the bands' velocities (r²SCAN, with PBEsol's spin-orbit correction) predicts that Sc3Te2Se2 in C2/m has an unscreened plasma frequency (r2SCAN, spin-orbit corrected where applicable) of 2.87 eV. the bands' velocities (r²SCAN, with PBEsol's spin-orbit correction) predicts that hexagonal Hf$_{2}$GaC in P6$_{3}$/mmc has an unscreened plasma frequency (r2SCAN, spin-orbit corrected where applicable) of 4.18 eV. the bands' velocities (r²SCAN, with PBEsol's spin-orbit correction) predicts that L12 LuGa$_{3}$ has an unscreened plasma frequency (r2SCAN, spin-orbit corrected where applicable) of 7.46 eV. the bands' velocities (r²SCAN, with PBEsol's spin-orbit correction) gives trigonal Y$_{2}$HfN$_{3}$ in P-3m1 an unscreened plasma frequency (r2SCAN, spin-orbit corrected where applicable) of 5.19 eV. the bands' velocities (r²SCAN, with PBEsol's spin-orbit correction) gives orthorhombic Ta$_{3}$Mo in Immm an unscreened plasma frequency (r2SCAN, spin-orbit corrected where applicable) of 6.03 eV. the bands' velocities (r²SCAN, with PBEsol's spin-orbit correction) predicts that Ta4W3Ru in Pmmm has an unscreened plasma frequency (r2SCAN, spin-orbit corrected where applicable) of 5.42 eV. the bands' velocities (r²SCAN, with PBEsol's spin-orbit correction) predicts that orthorhombic Hf$_{2}$NbC$_{3}$ in Immm (spin-orbit: if heavy) has an unscreened plasma frequency (r2SCAN, spin-orbit corrected where applicable) of 5.35 eV. the bands' velocities (r²SCAN, with PBEsol's spin-orbit correction) predicts that Hf4MoIr3 in Im-3m (spin-orbit: if heavy) has an unscreened plasma frequency (r2SCAN, spin-orbit corrected where applicable) of 4.86 eV. the bands' velocities (r²SCAN, with PBEsol's spin-orbit correction) predicts that Ti2SnSi3 in Pmmn has an unscreened plasma frequency (r2SCAN, spin-orbit corrected where applicable) of 2.52 eV. the bands' velocities (r²SCAN, with PBEsol's spin-orbit correction) predicts that Y2Rh2Sn in C2/c has an unscreened plasma frequency (r2SCAN, spin-orbit corrected where applicable) of 2.86 eV. the bands' velocities (r²SCAN, with PBEsol's spin-orbit correction) predicts that CuNbTe2 in P21/m has an unscreened plasma frequency (r2SCAN, spin-orbit corrected where applicable) of 1.88 eV. the bands' velocities (r²SCAN, with PBEsol's spin-orbit correction) predicts that LaSn2 in Cmmm has an unscreened plasma frequency (r2SCAN, spin-orbit corrected where applicable) of 3.92 eV. the bands' velocities (r²SCAN, with PBEsol's spin-orbit correction) predicts that trigonal Zr$_{6}$Tc$_{5}$Au in P-3m1 (spin-orbit: if heavy) has an unscreened plasma frequency (r2SCAN, spin-orbit corrected where applicable) of 4.21 eV. the bands' velocities (r²SCAN, with PBEsol's spin-orbit correction) predicts that tetragonal TaZnGa$_{2}$ in P4/mmm (spin-orbit: if heavy) has an unscreened plasma frequency (r2SCAN, spin-orbit corrected where applicable) of 6.75 eV. the bands' velocities (r²SCAN, with PBEsol's spin-orbit correction) predicts that cubic HfAs in P2$_{1}$3 has an unscreened plasma frequency (r2SCAN, spin-orbit corrected where applicable) of 4.34 eV. the bands' velocities (r²SCAN, with PBEsol's spin-orbit correction) gives TiWB2 in Pmc21 (spin-orbit: if heavy) an unscreened plasma frequency (r2SCAN, spin-orbit corrected where applicable) of 3.14 eV. the bands' velocities (r²SCAN, with PBEsol's spin-orbit correction) predicts that orthorhombic Ta$_{4}$GeC$_{2}$ in Cmcm has an unscreened plasma frequency (r2SCAN, spin-orbit corrected where applicable) of 3.00 eV. the bands' velocities (r²SCAN, with PBEsol's spin-orbit correction) predicts that monoclinic Ti$_{3}$Ta$_{2}$C$_{4}$ in C2/m (spin-orbit: if heavy) has an unscreened plasma frequency (r2SCAN, spin-orbit corrected where applicable) of 2.89 eV. the bands' velocities (r²SCAN, with PBEsol's spin-orbit correction) gives 1T-titanium(IV) telluride in P-3m1 an unscreened plasma frequency (r2SCAN, spin-orbit corrected where applicable) of 2.25 eV. the bands' velocities (r²SCAN, with PBEsol's spin-orbit correction) predicts that Nb5W in Cmmm has an unscreened plasma frequency (r2SCAN, spin-orbit corrected where applicable) of 7.41 eV. the bands' velocities (r²SCAN, with PBEsol's spin-orbit correction) gives orthorhombic Ta$_{3}$GaSi in Cmmm an unscreened plasma frequency (r2SCAN, spin-orbit corrected where applicable) of 2.56 eV. the bands' velocities (r²SCAN, with PBEsol's spin-orbit correction) gives orthorhombic Sc$_{4}$Bi$_{3}$Se in Cmmm an unscreened plasma frequency (r2SCAN, spin-orbit corrected where applicable) of 3.18 eV. the bands' velocities (r²SCAN, with PBEsol's spin-orbit correction) gives tetragonal BaPb$_{6}$Sn$_{2}$ in P4/mmm an unscreened plasma frequency (r2SCAN, spin-orbit corrected where applicable) of 3.73 eV. the bands' velocities (r²SCAN, with PBEsol's spin-orbit correction) gives Hf2Mo2C3 in R-3m (spin-orbit: if heavy) an unscreened plasma frequency (r2SCAN, spin-orbit corrected where applicable) of 4.91 eV. the bands' velocities (r²SCAN, with PBEsol's spin-orbit correction) gives tetragonal TaPd in P4/nmm an unscreened plasma frequency (r2SCAN, spin-orbit corrected where applicable) of 4.84 eV. the bands' velocities (r²SCAN, with PBEsol's spin-orbit correction) gives rhombohedral LaThN$_{2}$ in R-3m an unscreened plasma frequency (r2SCAN, spin-orbit corrected where applicable) of 4.82 eV. the bands' velocities (r²SCAN, with PBEsol's spin-orbit correction) predicts that tetragonal Ta$_{4}$NbC$_{4}$ in I4/m has an unscreened plasma frequency (r2SCAN, spin-orbit corrected where applicable) of 3.85 eV. the bands' velocities (r²SCAN, with PBEsol's spin-orbit correction) gives trigonal Hf$_{3}$C$_{2}$N in P-3m1 an unscreened plasma frequency (r2SCAN, spin-orbit corrected where applicable) of 5.45 eV. the bands' velocities (r²SCAN, with PBEsol's spin-orbit correction) predicts that Hf3AlN in Cmcm has an unscreened plasma frequency (r2SCAN, spin-orbit corrected where applicable) of 3.82 eV. the bands' velocities (r²SCAN, with PBEsol's spin-orbit correction) predicts that tetragonal Ta$_{4}$N$_{5}$ in I4/m has an unscreened plasma frequency (r2SCAN, spin-orbit corrected where applicable) of 5.31 eV. the bands' velocities (r²SCAN, with PBEsol's spin-orbit correction) gives tetragonal pentatantalum trisilicide an unscreened plasma frequency (r2SCAN, spin-orbit corrected where applicable) of 3.61 eV. the bands' velocities (r²SCAN, with PBEsol's spin-orbit correction) predicts that V$_{2}$SnC MAX phase in P6$_{3}$/mmc has an unscreened plasma frequency (r2SCAN, spin-orbit corrected where applicable) of 4.73 eV.